{"formula": "Cu2 Ge1 O4", "sg": "C2/c, No. 15", "case": "Au replacing Cu, 1 in 8", "xc": "GGA-PBEsol", "remark": "doubtful: it relaxed to a cell whose proportions differ from the given one's by over 8%", "substitution energy [eV]": 1.70}
{"formula": "Hf3 Si2", "sg": "P4/mbm, No. 127", "case": "Bi replacing Si, 1 in 12", "xc": "r²SCAN-L", "remark": "doubtful: it includes the strain energy of another functional's geometry", "substitution energy [eV]": 2.57}
{"formula": "tetragonal silver indium diselenide", "case": "P replacing In, 1 in 10", "xc": "PET-OMat-S (machine-learned potential)", "substitution energy [eV]": 2.39}
{"formula": "SbAsTe3", "sg": "Pnma", "case": "Bi substituting for Te (next to 1 As and 2 Sb), 1 in 24", "xc": "SevenNet-0+D3(BJ) (machine-learned potential)", "remark": "doubtful: it relaxed to a cell whose proportions differ from the given one's by over 8%", "substitution energy [eV]": 0.30}
{"formula": "Al4 Cu2 Ir2 Ru1", "sg": "C2, No. 5", "case": "Au replacing Ru, 1 in 4", "xc": "DFT-LDA", "remark": "doubtful: it includes the strain energy of another functional's geometry", "substitution energy [eV]": -0.01}
{"formula": "S2 Sb2 Se1", "sg": "C2/m, No. 12", "case": "Cl replacing S (3-fold site), 1 in 12", "xc": "rVV10", "remark": "doubtful", "substitution energy [eV]": -0.15}
{"formula": "strontium orthogermanate (Sr2GeO4)", "sg": "P21/c, No. 14", "case": "Se replacing O (site 1 of 4), 1 in 16", "xc": "DFT-LDA", "remark": "doubtful: it includes the strain energy of another functional's geometry", "substitution energy [eV]": 4.14}
{"formula": "famatinite Cu3SbS4", "case": "Te replacing Sb, 1 in 4", "xc": "r²SCAN+SOC", "remark": "doubtful: it includes the strain energy of another functional's geometry", "substitution energy [eV]": 1.37}
{"formula": "manganese ditelluride (MnTe2)", "sg": "Cmcm, No. 63", "case": "Cr replacing Mn, 1 in 8", "xc": "HSE", "remark": "doubtful: it includes the strain energy of another functional's geometry", "substitution energy [eV]": 0.36}
{"formula": "A15 trimolybdenum silicide", "case": "Sn replacing Si, 1 in 8", "xc": "DFT-LDA", "remark": "doubtful: it includes the strain energy of another functional's geometry", "substitution energy [eV]": 1.71}
{"formula": "Rb2SrCaAs2", "sg": "P-4m2", "case": "S substituting for As, 1 in 8", "xc": "PET-OMat-S (machine-learned potential)", "substitution energy [eV]": -1.09}
{"formula": "Hf2 P4 Sc1 Y1", "sg": "P2/m, No. 10", "case": "Sb replacing P (next to 3 Hf, 1 Sc and 2 Y), 1 in 16", "xc": "r²SCAN+SOC", "remark": "doubtful: it includes the strain energy of another functional's geometry", "substitution energy [eV]": 2.13}
{"formula": "Ba2LaRuO6", "sg": "P-1", "case": "Sc substituting for Ba, 1 in 6", "xc": "PET-OMat-S+D3(BJ) (machine-learned potential)", "remark": "not the ground state", "substitution energy [eV]": 0.10}
{"formula": "Ni3Si", "sg": "Pm-3m", "case": "Bi substituting for Si, 1 in 8", "xc": "r²SCAN+rVV10", "remark": "doubtful: it includes the strain energy of another functional's geometry", "substitution energy [eV]": 3.18}
{"formula": "L12 CrPt3", "sg": "Pm-3m", "case": "Nb substituting for Cr, 1 in 8", "xc": "r²SCAN", "substitution energy [eV]": -1.95}
{"formula": "Ir2 La5 Sn1", "sg": "Fmmm, No. 69", "case": "Pb replacing Sn, 1 in 4", "xc": "vdW-DF-cx", "remark": "doubtful: it includes the strain energy of another functional's geometry", "substitution energy [eV]": 0.41}